DFT results

antiperovskite Nd3InN [Pm-3m] was studied in r2SCAN, where its shear elastic modulus equals 57 GPa and its elastic modulus equals 138 GPa.

stannite Cu2ZnGeTe4 was studied in r2SCAN+rVV10, where its shear elastic modulus equals 26 GPa and its elastic modulus equals 68 GPa.

Rb2KAlF6 [Fm-3m] was studied in r2SCAN, where its shear elastic modulus equals 22 GPa and its elastic modulus equals 56 GPa.

Within r2SCAN+U, Fe4 O5 [I4/m] is found to have a shear elastic modulus of 85 GPa and an elastic modulus of 220 GPa.

Within r2SCAN, V2C [P-3m1] is found to have a shear elastic modulus of 98 GPa and an elastic modulus of 258 GPa.

Ba2Cd2As3 [C2/m] was studied in r2SCAN+rVV10, where its shear elastic modulus equals 30 GPa and its elastic modulus equals 75 GPa.

Within r2SCAN+rVV10, delafossite LuAgO2 [R-3m] is found to have a shear elastic modulus of 31 GPa and an elastic modulus of 87 GPa.

Within r2SCAN+rVV10, Hg2 In2 Sr1 [I4/mmm] is found to have a shear elastic modulus of 20 GPa and an elastic modulus of 54 GPa.

Within r2SCAN, chalcopyrite copper aluminium disulphide [I-42d] is found to have a shear elastic modulus of 38 GPa and an elastic modulus of 100 GPa.

Within r2SCAN+rVV10, Sc2ZrTe4 [C2/m] is found to have a shear elastic modulus of 33 GPa and an elastic modulus of 83 GPa.

Al5 Cu5 Pr2 [Pmmm] was studied in r2SCAN, where its shear elastic modulus equals 54 GPa and its elastic modulus equals 137 GPa.

Within r2SCAN, α-ditantalum carbide [P-3m1] is found to have a shear elastic modulus of 149 GPa and an elastic modulus of 377 GPa.

Within r2SCAN, Al1 Fe5 Mn2 [P4/mmm] is found to have a shear elastic modulus of 77 GPa and an elastic modulus of 198 GPa.

Within r2SCAN, TlGaTe2 (thallium gallium ditelluride) [I4/mcm] is found to have a shear elastic modulus of 14 GPa and an elastic modulus of 36 GPa.

Ga1 P1 S2 Se2 [P2_1/c] was studied in r2SCAN, where its shear elastic modulus equals 7 GPa and its elastic modulus equals 16 GPa.

Within r2SCAN, Hf1 Pt6 Zr1 [P4/mmm] is found to have a shear elastic modulus of 115 GPa and an elastic modulus of 300 GPa.